Simulation summary

Within r2SCAN on r2SCAN+rVV10 geometries, the reaction Hf-O + NH3 → Hf-NH2 + H-O of one molecule with one Hf-O bond in amorphous HfO2 (at one 2.25 Å bond picked as typical, with the attacked Hf bonded to 6 O, and the leaving O to 3 Hf at angles of 106° and 140° to the bond) (remark: the same calculation in r2SCAN+rVV10 missed its lab check on reaction energies; a learned potential made the glass; other bonds change too; the search is unsure in glasses with a metal; the attacked bond doesn't fully break) is found to have a reaction energy ΔE referenced to the isolated molecule and the bare glass, negative if favorable of 1.60 eV.
wz-Al0.83Sc0.17N with a cation-site La concentration of 4.17% (zero pressure, one Al38Sc8La2N48 SQS) was studied in DFT-r2SCAN (remark: not checked against measurements), where its lattice parameter a equals 3.216 Å and its lattice parameter c equals 5.078 Å.
Within r2SCAN+rVV10, H2O adsorbed on β-Si3N4(0001) with 6.0 OH and 6.0 NH per nm² (coverage 0.67 per nm², intact) (remark: the surface is metastable, as it has a lower form) is found to have a surface preparation energy (distortion to the adsorption geometry) of 0.32 eV, an E_def(adsorbate) of 0.02 eV, an E_int between the deformed adsorbate and surface of -0.97 eV, a ΔEc,nl on adsorption (nonlocal dispersion term) of -0.09 eV, a change in zero-point vibrational energy on adsorption of 0.11 eV and a highest-frequency harmonic mode of the adsorbate of 3849 1/cm.
Within HSE06-D3(BJ)//r2SCAN+rVV10, the reaction Ru(tmm)(CO)3 → Ru(tmm)(CO)2* + CO (Ru(tmm)(CO)3 = tricarbonyl(trimethylenemethane)ruthenium) at a full inhibitor layer of 2,2,6,6-tetramethyl-3,5-heptanedione (enol) (bound by Hthd + OH* → C11H19O2* + H2O; 1.4 per nm²), less one molecule per cell, on OH-terminated amorphous SiO2 (4.1 OH nm⁻²) (1.45 nm² of surface per supercell) (remark: not checked against measurements; from a constrained structure, not a true saddle; one patch of a glass that a learned potential made; the constraint may raise the top; the slab has a lower form) is found to have an apparent activation energy relative to the separated reactants of 1.50 eV, an activation barrier from the adsorbed state of 2.35 eV and a change in transition-state energy on inhibition, inhibited minus uninhibited, most favourable site on each surface of 0.56 eV.
wz-AlN with a cation-site Sc concentration of 25% ((0001) film, εxx = εyy = +1%, single SQS cell (Al36Sc12N48), single ferroelectric domain) was studied in DFT (LDA) (remark: not checked against measurements), where its piezoelectric stress constant e33 equals 2.87 C m⁻², its piezoelectric stress constant e31 equals -0.77 C m⁻², its piezoelectric stress constant e15 equals -0.22 C m⁻² and its piezoelectric stress constant e31,f of a clamped thin film equals -2.68 C m⁻².
polar orthorhombic (Pca21) ZrO2 with Sc on 3.12% of the cation sites and Nb on 3.12% of the cation sites (stress-free, one quasi-random Zr30ScNbO64 cell, lowest unconstrained path found for polarization reversal in 32 formula units) was studied in HSE06 on r2SCAN+rVV10 geometries, where its calculated band gap (at the transition state) equals 4.92 eV.
thermal atomic layer deposition of PtSi on the silicon-terminated PtSi(011) surface (lattice parameters b < a < c) from PtCl2(CO)2 followed by SiCl4 and then H2 (doses: 10 Pa for 2 s then 100 Pa for 10 s then 100 Pa for 10 s, with 5 s purges) was studied in a mean-field microkinetic model on rev-vdW-DF2 (worse than guessing on published processes) (remark: this model missed its lab check; growth from the precursor alone may be false; the model has no sink for the precursor's carbon, so any that stays limits growth; some by-products' volatility is assumed; saturation is unsure, as dense layers rebuild the surface; no growth of PtSi, with solid C favoured; that may be false, as this functional puts deposition too far uphill; not yet steady), where its net Pt atom uptake per ALD cycle at 100 °C equals 0.00 atoms/nm², its net Si atom uptake per ALD cycle at 100 °C equals 0.00 atoms/nm², its net Pt atom uptake per ALD cycle at 200 °C equals 0.0084 atoms/nm² and its net Si atom uptake per ALD cycle at 200 °C equals 0.00 atoms/nm².
F-precovered Ir(111) (13.6 × 10¹⁴ F cm⁻²): N2* → 2 N* (slab area 1.03 × 10⁻¹⁴ cm² per cell) was studied in rev-vdW-DF2 (remark: the barrier may be too high, as the path starts above the reactants' lowest state), where its transition-state N–N bond length for the bond being broken equals 1.88 Å, its absolute value of the transition-state imaginary frequency, frozen slab equals 404 1/cm, its transition-state net Bader charge of the adsorbate equals -0.38 e and its zero-point energy correction to the forward activation energy equals -0.07 eV.
Within r2SCAN+rVV10, the reaction Si-N + CH3OH → Si-OCH3 + H-N of one molecule with one Si-N bond in hydrogenated amorphous silicon nitride (SiN:H) with 20% H (modelled as Si44N62H26) (at one 1.76 Å bond picked as typical, with the attacked Si bonded to 4 N, and the leaving N to 1 H and 2 Si at angles of 103° and 121° to the bond, before the molecule comes) (remark: the glass is a bond-switching model) is found to have a Bader charge on the attacked Si atom of 3.08 e and a leaving N Bader charge of -1.95 e.
the I⁺ + SnF3⁻ ion-pair channel of gas-phase SnF3I under electron impact was studied in B2GP-PLYP-D3(BJ)//ωB97X-D3(BJ) (remark: not checked against measurements), where its thermodynamic energy threshold E_thr at 0 K equals 8.60 eV.
Within ωB97M-V without VV10//ωB97X-D3(BJ), gaseous InCl(NEtMe) (name: chloro(ethylmethylamido)indium) is found to have a μ of 4.06 D.
Within HSE06 on r2SCAN+rVV10 geometries, wz-AlN with a cation-site Y concentration of 4.17% (zero stress, single Al46Y2N48 SQS, lowest-energy unconstrained switching path found, 48 f.u. reversed) is found to have a calculated band gap (at the transition state) of 4.84 eV.
the Cl–Ta pair (neutral atoms, isolated) (lowest electronic state found, head-on collision, vs. center-of-mass energy) was studied in scalar-relativistic CCSD(T) (remark: not checked against measurements), where its apsis of the collision at 300 eV equals 0.822 Å, its apsis of the collision at 1000 eV equals 0.586 Å and its apsis of the collision at 3000 eV equals 0.4156 Å.
a shorted Al0.67Sc0.33N thin-film capacitor (wurtzite structure, (0001) orientation) with WN(0001) electrodes terminated by nitrogen (8 cation layers thick, ordered alloy with zigzag minority-cation chains, NiAs-type WN strained to match the film, abrupt interfaces, single domain) was studied in r2SCAN+rVV10 (remark: not checked against measurements; an electrode reconstructed), where its strain normal to the interface at the film's mid-thickness, taking bulk with the same in-plane lattice as zero equals 0.3 %.
the gas-phase reaction MoCl5(thf) → MoCl5 + THF (thf: tetrahydrofuran) was studied in a collision-limit estimate on ωB97M-V//PBE0-D3(BJ) (remark: not checked against measurements), where its log10(k∞,max/s⁻¹) at 200 °C equals 9.7, its log10(k∞,max/s⁻¹) at 300 °C equals 11.2 and its log10(k∞,max/s⁻¹) at 400 °C equals 12.3.
Within r2SCAN+rVV10, the reaction C4H11OSi* + H2 → SiMe3(OMe) + H* at a full inhibitor layer of methoxytrimethylsilane (bound by SiMe3(OMe) → SiC4H11O* + ½ H2; 2.6 per nm²) on bare Mo(110) slab (1.54 nm² of surface per supercell) (remark: this method missed its lab check on layers' densities and losses) is found to have a ΔE, separated reactants → adsorbed products of -0.51 eV, an E(separated products) − E(separated reactants) of 0.38 eV and a reaction energy for desorption of the gaseous product of 0.89 eV.